| formula | space group | case | theory | remark | result | expt. |
|---|---|---|---|---|---|---|
| cation-ordered orthorhombic ZnTiN2 | - | (210) surface plane | r²SCAN+rVV10 | perhaps lowered by a distortion | surface energy per unit area 2.00 J/m^2 | - |
| HfSe2 | #166 | - | r²SCAN+rVV10 | - | cell volume per atom 27.7 Å3/atom | - |
| AgIn3As2Te2 | #115 | - | r²SCAN+rVV10 | - | K_0 51 GPa | - |
| Ag7InAl8S16 | #82 | - | DFT (r2SCAN) | - | mass per unit volume 3.81 g/cc; energy relative to the most stable decomposition products 48 meV per atom; cohesive energy (E_coh) 3.95 eV/atom | - |
| Np2IrZnGe2 | #26 | - | DFT (r2SCAN) | - | formation enthalpy -0.64 eV/atom | - |
| Ba3MgO | #221 | - | r²SCAN+rVV10 | - | formation enthalpy -1.16 eV/atom | - |
| Mg2Mn3O8 | #186 | (10-13) surface plane | r²SCAN+U | may be polar | surface energy per unit area 1.45 J/m^2 | - |
| HfTi3N4 | #221 | helium interstitial | DFT (r2SCAN) | in a cell of 16 atoms | binding energy E_b of one inserted He atom -4.29 eV; change in cell volume induced by one extra helium atom 6.5 Å3 | - |
| ScTaGe | #129 | - | r²SCAN+rVV10 | - | maximum local magnetic moment 0.25 Bohr magnetons; volume magnetization μ_0M 0.12 T; magnitude of the spin polarization at the Fermi level 23 %; energy gain of the FM state over the most stable alternative spin configuration 7 meV per magnetic atom | - |
| BiInSe | #62 | - | hybrid DFT (HSE06) | - | calculated band-gap energy 1.15 eV | - |
| Ca3ZnNi4(SO4)8 | C2/m | (20-3) surface | r²SCAN+U | - | surface energy per unit area 0.55 J/m^2 | - |
| Pt5Ge | #12 | aluminum interstitial | DFT (r2SCAN) | with one Ge atom pushed out of its site | insertion voltage for a single Al atom 0.11 V; change in cell volume induced by one extra aluminum atom 21.2 Å3 | - |
| CuIn31P32 | #215 | - | r²SCAN+rVV10 | - | K_0 71 GPa | - |
| CdMoTeO6 | #113 | - | r²SCAN+D4 | - | mass per unit volume 5.69 g/cc; energy relative to the most stable decomposition products 1 meV per atom | density = 5.59 g/cm³ (tetragonal, directly measured density) |
| MoGa2 | #63 | - | DFT (r2SCAN) | - | shear modulus G 107 GPa; Young's modulus (Y) 264 GPa | - |
| Li2Tb2Ni15 | #166 | - | DFT (r2SCAN) | 4f moments left out | magnetic moment per atom 0.34 Bohr magnetons per atom | - |